Simulation summary

Task: estimate the r²SCAN+rVV10 result for a (0001)-cut slab of B4 (wurtzite, P63mc) GaN with 5 cationic layers and vacuum on both sides (without adsorbed species) (remark: not checked against measurements; it may have no barrier to the lower form; only metastable).
Answer: ⟨M–N⟩ bond length of 4-coordinated N at the positive polar (P⁺) termination 1.96 angstrom and mean Bader charge q_B of μ_4-N at the surface on the positive side of the polarization -1.59 e

Task: estimate the a collision-limit estimate on ωB97M-V//PBE0-D3(BJ) result for the gas-phase reaction Si(CH2SiMe3)F3 → SiF3 + CH2SiMe3 (remark: not checked against measurements).
Answer: log10 of the upper-bound first-order rate constant (s⁻¹) in the high-pressure limit at 200 °C -28.5, log10 of the upper-bound first-order rate constant (s⁻¹) in the high-pressure limit at 300 °C -20.0 and log10 of the upper-bound first-order rate constant (s⁻¹) in the high-pressure limit at 400 °C -14.0

Q: What does r2SCAN give for an O vacancy near the interface of amorphous ZrO2 on amorphous SiO2 (0.3 Å into the amorphous ZrO2 from interface 1, total charge 0, reaction: the O vacancy + H2 → 2 H on its cations) (remark: one path at one site in one model; the H2 is bound to the site; may include a change elsewhere in the stack; the reactants have a lower arrangement; not checked against measurements)?
A: The ΔE‡ (forward) is 0.12 eV and the ΔE = E_final − E_initial is -1.16 eV.

Q: What does r²SCAN+rVV10 give for a C atom (in C8H8O2Ru; bonded to H, 2 C and Ru; one of 2 alike) of reacted tricarbonyl(1,3-cyclohexadiene)ruthenium (split into C8H8O2Ru (on Mo and O) and CO (on Mo)) on 0.5 ML O(3-fold hollow)/Mo(110)-(2×1) (0.89 nm⁻² coverage) (remark: other products may be lower)?
A: The d(C–H) is 1.08 angstrom, the length of the shortest carbon–carbon bond is 1.41 angstrom, the longest C-C bond distance is 1.45 angstrom, the d(C–Ru) is 2.24 angstrom and the height above the topmost non-hydrogen atom of the adsorbate-free surface is 3.2 angstrom.

Task: estimate the ωB97M-V/C-PCM//B3LYP-D4 result for Ti-N bond breaking by aqueous NH3 etchant on surface-oxidized Ti nitride (surface cluster model Ti(OH)3-NHTi(OH)3) (plus 3 explicit H2O, etchant conc. 1 M, route beginning with attachment of the incoming group to the metal) (remark: this method missed its lab check; the metal has fewer neighbors than in many solids, so may react far more easily than its film; the metal may hold too few waters; ωB97M-V's barriers on metals are below measured ones; forms with a further bridge, which can be much lower, were left out).
Answer: Gibbs free energy of activation ΔG‡ at 25 °C for the greatest climb from the reactants or any previously reached minimum 44.7 kJ/mol and decadic logarithm of the Eyring–Polanyi rate per bond in s⁻¹ at 25 °C with etchant at 1 mol dm⁻³ 5.0

Q: What does binary-encounter-Bethe (BEB) theory on Hartree-Fock orbitals with an ωB97M-V threshold give for gaseous Si(NMe2)(OMe)2 (name: (dimethylamido)dimethoxosilicon) (remark: not checked against measurements)?
A: The total EI cross section (8 eV) is 0.141 Å², the total EI cross section (10 eV) is 0.464 Å², the total EI cross section (12 eV) is 0.921 Å², the total EI cross section (15 eV) is 2.22 Å², the total EI cross section (20 eV) is 5.77 Å² and the total EI cross section (30 eV) is 11.8 Å².

Q: What does CCSD(T)//ωB97X-D3(BJ) give for the gas-phase dissociative electron attachment e⁻ + NbOBr2 → NbBr2 + O⁻ (remark: not checked against measurements; some of this molecule's thresholds have a large triples correction)?
A: The reaction threshold energy from thermochemistry at 0 K is 6.08 eV.

Q: What does HSE06 on r²SCAN geometries give for an In atom (bonded to 6 O; 3.44 Å from the defect) at interstitial H (charge -1; as a hydroxyl; nearest metals Zn at 2.3 Å, In at 2.6 Å, In at 2.7 Å, In at 3.0 Å and In at 3.0 Å) in amorphous phase of In-Ga-Zn-O with 2:1:1 cation stoichiometry (remark: such values missed their lab check, which had only other elements; a learned potential made the glass; it may ionize in a larger cell; metals trap two of the electrons, and in HSE06 such forms are almost never as stable as charge +1)?
A: The C_Q(¹¹⁵In) is 285 MHz.

Task: estimate the HSE06 result for an O-vacancy defect near the Al2O3–In0.5Ga0.5As(001) (cation-terminated) interface (5.8 Å into the amorphous Al2O3 from interface 1, the upper cation-terminated (001) face of In0.5Ga0.5As against Al2O3, total charge +1, reaction: H in the O vacancy → the vacancy + H on a nearby anion) (remark: one path at one site in one model; not checked against measurements).
Answer: ΔE‡ (forward) 2.40 eV

Q: What does r2SCAN give for F at the O position in α-aluminum oxide (space group R-3c, #167) (charge -1, atom: F with 2 Al at 1.73 to 1.91 Å and 2 O at 2.23 to 2.26 Å, part of the defect)?
A: The QTAIM atomic charge of F in the ground state is -0.97 e.

Q: What does r²SCAN + Boltzmann transport with a constant relaxation time give for HfRhSn (space group P-62m, #189) (r2SCAN lattice parameters and atomic positions) (remark: this method missed its lab check on Hall coefficients for a constant mean free path; so anisotropic that a polycrystal's value can lie far from the mean; numerically unsure, as it hardly conducts in one direction)?
A: The ordinary low-field Hall coefficient R_H for B ∥ a at 295 K (negative for electrons) is 6.05 ×10⁻¹⁰ m³/C, the normal Hall coefficient at 295 K in a weak magnetic field parallel to c (negative for n-type conduction) is -33.8 ×10⁻¹⁰ m³/C and the orientation-averaged normal Hall coefficient at 295 K (low field, negative for n-type conduction) is -7.22 ×10⁻¹⁰ m³/C.

Task: estimate the HSE06-D3(BJ)//r²SCAN+rVV10 result for the etch step ClF3(g) → ClF2 (near the surface, with no covalent bond to it) + F (on 1 S), where the ClF2 is held as an anion (ClF3 breaking its Cl-F bond) on monolayer WS2 (cell area 1.39 nm²) (remark: its k-points omit Γ, so the gap may be too wide).
Answer: calculated E_gap (thin slab, incl. surface states, before reaction) 2.49 eV, E_HOMO − E_vac of the slab before reaction -6.18 eV, vacuum-referenced lowest unoccupied eigenvalue of the slab prior to the step -3.69 eV, calculated gap between the highest occupied and lowest unoccupied levels of the thin slab at the TS, including surface states 1.17 eV and calculated band gap of the thin slab with adsorbed products, including surface states 1.75 eV

Q: What does CCSD(T)//ωB97X-D3(BJ) give for the gas-phase ion-pair formation e⁻ + TeCl(NEtMe) → TeCl⁻ + NEtMe⁺ (rearranged) + e⁻ (remark: not checked against measurements)?
A: The reaction threshold energy from thermochemistry at 0 K is 4.92 eV.

Q: What does ωB97M-V//ωB97X-D3(BJ) give for gaseous Mo(PF3)2 (name: bis(trifluorophosphine)molybdenum) (remark: not checked against measurements; a ground state's spin is unsure)?
A: The vertical ionisation energy (VIE) is 7.56 eV, the adiabatic IP is 6.66 eV, the vertical first electron affinity is 1.26 eV and the adiabatic electron affinity EA_ad is 1.65 eV.

Task: estimate the transition-state theory on r²SCAN+rVV10 result for tricarbonyl(trimethylenemethane)ruthenium adsorbed on a full inhibitor layer of butylphosphonic acid (bound by BuPO3H2 + OH* → PC4H10O3* + H2O; 4.5 per nm²) on hydroxylated monoclinic ZrO2(-111), with 4.5 bridging OH per nm² (1.33 nm² cell, gas at 10 Pa) (remark: not checked against measurements; the reference layer relaxed to a lower form; with estimated vibrations).
Answer: log10 of the equilibrium site occupancy (fraction of sites) by the intact molecule at 250 °C, neglecting reactions -8.6

Task: estimate the r2SCAN result for Sc on Ru's site at the top of the slip by [001] on (110) in ruthenium aluminide (space group Pm-3m, #221) (remark: not checked against measurements; the reference site may not be converged; this method probably overstates the magnetism; the straight path's top, though a path that relaxes sideways is lower).
Answer: ΔE_seg (site adjacent to the fault plane, nearest position, negative = segregation favored) -0.507 eV

Q: What does scalar-relativistic LDA give for the isolated neutral Be–Ar diatomic system (lowest-lying state found, central collision (b = 0), energy in the centre-of-mass frame) (remark: not checked against measurements)?
A: The closest-approach distance at 1000 eV is 0.2709 angstrom and the closest-approach distance at 3000 eV is 0.1472 angstrom.

Task: estimate the r²SCAN-D4//ωB97X-D3(BJ) result for the splitting of a free SF2 molecule into neutral SF and F fragments (remark: not checked against measurements).
Answer: BDE at 0 K 3.81 eV

Task: estimate the r²SCAN ΔSCF on r²SCAN+rVV10 geometries result for an O atom (bonded to C, and to Ti of the surface; O-C 1.17 Å, O-surface Ti 2.50 Å) of intact adsorbed tricarbonyl(2,3-dimethylbutadiene)ruthenium on bare TiN(100) (coverage 0.86 per nm²) (remark: its lab check passed, but had no case like this).
Answer: oxygen 1s electron binding energy below the Fermi level after calibration against a single experimental peak 533.43 eV

Task: estimate the TASK result for interstitial H atom in the vicinity of the a-Al2O3/a-InGa3Zn2O8 interface (1.5 Å inside a-InGa3Zn2O8 from interface 2, coordinated by 1 O (q = +1) or by 1 Al and 1 Zn (q = -1)) (remark: one site in one model; one charge is only metastable; the glass itself may hold the carrier; the same calculation in HSE06 missed its lab check).
Answer: (+1/-1) charge transition level above the VBM of amorphous InGa3Zn2O8 2.82 eV

Q: What does LAK on r²SCAN geometries give for an In atom (bonded to 6 O; 3.42 Å from the defect) at an O vacancy holding one H (charge -1; as H on metal; the missing O was bonded to 2 In and 1 Ga; nearest metals Ga at 1.9 Å, In at 2.2 Å, In at 2.5 Å, In at 3.5 Å and In at 3.7 Å) in amorphous In-Ga-Zn oxide (In:Ga:Zn = 3:1:1) (remark: such values missed their lab check, which had only other elements; a learned potential made the glass; it may ionize in a larger cell; metals trap two of the electrons, and in HSE06 such forms are almost never as stable as charge +1)?
A: The C_Q(¹¹⁵In) is -231 MHz.

Q: What does HSE06-D3(BJ)//r²SCAN+rVV10 with a CCSD(T) cluster correction give for the etch step (*O)3SiCl + H2O(g) → (*O)2SiCl(OH) + *OH (H2O breaking the Si-O back bond) on (101)-oriented α-cristobalite SiO2 with 4.9 single surface silanol groups per square nanometer (cell area 1.63 nm²) (remark: not checked against measurements)?
A: The E_ads = E(surface + reactant) − E(surface) − E(reactant) is -0.61 eV and the reaction energy from separated reactants to product is 0.07 eV.

Task: estimate the TASK result for an O vacancy near the interface of Al2O3 on 4H-SiC(0001) (1.8 Å into the amorphous Al2O3 from interface 2, the C face, (000-1), of 4H-SiC against Al2O3, at a site bonded to 3 Al) (remark: one site in one model; not converged with the cell's size; the same calculation in HSE06 missed its lab check).
Answer: effective correlation energy U_eff at charge state -1 0.36 eV

Task: estimate the r²SCAN+rVV10 result for O-adsorbed W(110) (θ = 21.2 O/nm², initially adsorbate-free surface) (0.85 nm² supercell) (remark: a rebuilt layer, which a real surface needn't reach; from a provisional projection; this coverage is unstable against its neighbours, or a lower structure was missed).
Answer: bond-averaged O-W ICOHP for added O atoms with W coordination number 3 -4.30 eV and ICOBI-derived mean bond order of O–W bonds formed by added O having 3 W in the first coordination shell 0.53

Task: estimate the LAK with a full core hole on r²SCAN geometries result for an O atom (neighbours Ga at 1.89 Å (which has 4 O), Ga at 1.90 Å (3 O), Zn at 2.05 Å (4 O), Zn at 2.37 Å (4 O); 2.36 Å from the defect) at an O vacancy (charge 0; the missing O was bonded to 1 In, 1 Ga and 2 Zn; nearest metals Ga at 1.7 Å, In at 1.9 Å, Zn at 2.4 Å, Zn at 2.9 Å and Zn at 2.9 Å) in amorphous phase of In-Ga-Zn-O with 3:1:2 cation stoichiometry (1 eV broadening, energies calibrated against the measured ZnO peak) (remark: such values missed their lab check; a learned potential made the glass; includes a lasting rearrangement of the glass).
Answer: rising-edge energy at 0.25 Mb in the O K-edge absorption spectrum 532.52 eV, O K-edge XAS intensity-weighted average energy (IWAE, 528–548 eV) 538.49 eV, energy of the 1st of 3 peaks in the oxygen K-edge X-ray absorption spectrum 534.6 eV, hν at the 2nd of 3 O K-edge absorption maxima 537.2 eV and O K-edge absorption peak energy (3rd of 3 peaks) 546.5 eV

Task: estimate the r2SCAN result for interstitial N at the coincidence interface of NiAl(110) with bcc Ta(110) (one solute atom per 0.70 nm², matched at 2:3 surface cells, rotated by 0°, Ta strained by 0.1% and 0.1%) (remark: not checked against measurements; an idealized interface, with no sites tried inside the Ta).
Answer: most negative segregation energy from an interstitial site in bulk NiAl (negative if segregation is favoured) -4.07 eV

Q: What does r²SCAN+rVV10 give for one H2 molecule in a-GeS2 (at the saddle point of the hop through one cell's limiting aperture, centered 2.47 Å from the closest atom of the undeformed glass, nearest contact H–S 2.48 Å) (remark: a learned potential made the glass)?
A: The guest harm. vib. freq. (highest, glass fixed) is 4330 cm^-1, the harmonic wavenumber ν̃ of the 2nd highest guest mode in a rigid glass matrix is 510 cm^-1, the 3rd highest harmonic vibrational wavenumber of the guest in the rigid glass is 350 cm^-1, the 4th largest harmonic wavenumber of the guest species with the host immobilized is 300 cm^-1 and the 5th largest harmonic wavenumber of the guest species with the host immobilized is 210 cm^-1.

Q: What does r²SCAN on HSE06 geometries give for C at the O position in wurtzite zinc(II) oxide (charge +1, spin 3/2, about C3v symmetry, nucleus: Zn with 3 O at 1.93 to 1.94 Å and 1 C at 2.14 Å, 2.14 Å from the atom with the most spin, mean of 3 alike) (remark: this charge is never the stable one)?
A: The ⁶⁷Zn electric quadrupole coupling e²qQ/h is 31.2 MHz and the N↑ − N↓ in the atom's Voronoi cell is 0.113 electrons.

Task: estimate the rev-vdW-DF2 result for H abstraction from SiH4* forming SiH3* and H* on Rh(111) functionalized with 1.3 acac per nm² (1.57 nm² cell, acac: acetylacetonate) (remark: this method missed its lab check on clean surfaces' barriers; it may split as it lands; the path may rise further; only an estimate, as no saddle converged; further bonds break past the saddle).
Answer: activation barrier relative to the adsorbed reactant 0.00 eV

Task: estimate the LAK on r²SCAN geometries result for an O atom (bonded to 3 In; to 4 In without the defect; 3.95 Å from the defect) at an O vacancy (charge 0; the missing O was bonded to 2 In and 2 Ga; nearest metals In at 1.9 Å, Ga at 2.2 Å, In at 2.3 Å, Ga at 2.4 Å and In at 2.9 Å) in amorphous phase of In-Ga-Zn-O with 3:2:1 cation stoichiometry (remark: such values missed their lab check; a learned potential made the glass).
Answer: ¹⁷O quadrupole coupling C_Q (eQV_zz/h) 3.15 MHz

Q: What does scalar-relativistic PBE0 give for an isolated pair of neutral Ni and Ge atoms (lowest electronic state found, classical scattering by the repulsive part of the potential, by centre-of-mass energy) (remark: not checked against measurements)?
A: The momentum transfer cross-section σ_mt at a collision energy of 100 eV is 3.55 Å², the momentum transfer cross-section σ_mt at a collision energy of 300 eV is 2.27 Å², the momentum transfer cross-section σ_mt at a collision energy of 1000 eV is 1.22 Å² and the momentum transfer cross-section σ_mt at a collision energy of 3000 eV is 0.616 Å².

Task: estimate the scalar-relativistic r²SCAN result for the isolated neutral He–V diatomic system (lowest-energy electronic solution found, vs. two non-interacting atoms) (remark: not checked against measurements; r2SCAN's free V atom has a configuration that isn't the lowest in CCSD(T)).
Answer: interaction energy ΔE_int at 1 Å 12.79 eV, interaction energy ΔE_int at 1.1 Å 7.985 eV, interaction energy ΔE_int at 1.2 Å 4.908 eV, interaction energy ΔE_int at 1.3 Å 2.985 eV, interaction energy ΔE_int at 1.4 Å 1.806 eV and interaction energy ΔE_int at 1.5 Å 1.099 eV